First-principles data

According to HSE06, the (101) surface of AmOCl in P4/nmm (13.6 Å film) has a largest spin moment on one atom of 5.392 μB. According to SG4, calcium on the barium site in BaYCu2Ge2 in P-3m1, #164 (on 1 of 4 sublattice sites) has a density of states within about 0.4 eV of the Fermi level of 0.412 states/eV per atom. At the HSE06 level, the (100) surface plane of V8N in P4_2/mnm, #136 (film 17.2 angstroms in thickness) shows a work function of 4.84 eV. At the HSE06 level, Ba2ZnAl2 in C2/m shows a density of states within about 0.4 eV of the Fermi level of 0.624 states/eV per atom. At the HSEsol level, lutetium on the scandium site in LaSc2Zn in P4/mmm, #123 (on 1 of 16 sublattice sites) shows a density of states within about 0.4 eV of the Fermi level of 0.825 states/eV per atom. According to PBEsol, Hf substituting for Ca in Ca2YPt9 in C2/m (1 in 6) has a density of states within about 0.4 eV of the Fermi level of 0.660 states/eV per atom. At the HSE06 level, a neutral missing germanium atom (site 3 of 6) in Sn2Ge6SeTe7 in P1, #1 (32-atom cell, chemical potentials of the pure elements) (remark: doubtful: it includes the strain energy of another functional's geometry) shows a defect formation energy of 0.23 eV. According to HSE06, a neutral Mg interstitial in SrMgAl3 in I-4m2 (45-atom cell) has a density of states within about 0.4 eV of the Fermi level of 0.253 states/eV per atom.